First-principles data

At the r²SCAN level, Sc4NiCu2Ga (space group R-3m) shows a resistivity–mean free path product along the worst axis of 12.1 ×10⁻¹⁶ Ω m².
According to r²SCAN, MnRh₆Pd (space group P4/mmm) has a resistivity–mean free path product along the worst axis of 7.11 ×10⁻¹⁶ Ω m².